Simulation summary

formula, system, theory, remark, isotropic ¹¹⁵In hyperfine coupling [MHz], principal ¹¹⁵In hyperfine value (smallest in size) [MHz], principal ¹¹⁵In hyperfine value (middle in size) [MHz], principal ¹¹⁵In hyperfine value (largest in size) [MHz]
a-InGaZnO4 model prepared by cooling at 3 K/ps, "In atom (neighbours O at 2.07, 2.07, 2.11, 2.22 and 2.27 Å; nearest metal Zn at 3.18 Å; 3.2 Å from the defect) at interstitial H (charge 0; as H on metal; nearest metals Zn at 1.7 Å, Zn at 1.7 Å, Ga at 2.8 Å, In at 3.1 Å and In at 3.2 Å)", HSE06 on r2SCAN geometries, a learned potential made the glass; the structure isn't a minimum in HSE06; this method's Ga and In couplings were 30 to 70% too small in two measured radicals; the isotropic part lacks core polarization; this form is never the stable one in HSE06, -50.3, -48.5, -50.5, -52.0
a-InGaZnO (In:Ga:Zn = 3:1:1), "In atom (neighbours O at 2.09, 2.11, 2.13 and 2.13 Å; nearest metal Ga at 3.39 Å; 2.12 Å from the defect) at an O vacancy (charge +1; the missing O was bonded to 3 In; nearest metals In at 2.1 Å, In at 2.1 Å, In at 2.1 Å, Ga at 3.5 Å and In at 3.8 Å)", r2SCAN, not checked against measurements; a learned potential made the glass; this method's Ga and In couplings were 30 to 70% too small in two measured radicals; the isotropic part lacks core polarization; this form is never the stable one in HSE06, 544, 519, 524, 590
amorphous oxide of In and Ga in the atomic ratio 1:1, "In atom (neighbours O at 2.14, 2.15, 2.16, 2.18, 2.18 and 2.23 Å; nearest metal Ga at 3.04 Å; 4.71 Å from the defect) at an O vacancy (charge +1; the missing O was bonded to 2 In and 1 Ga; nearest metals Ga at 1.7 Å, In at 1.9 Å, In at 2.7 Å, Ga at 3.1 Å and Ga at 3.3 Å)", r2SCAN, not checked against measurements; a learned potential made the glass; this method's Ga and In couplings were 30 to 70% too small in two measured radicals; the isotropic part lacks core polarization; this form is never the stable one in HSE06, 56.1, 53.2, 53.4, 61.7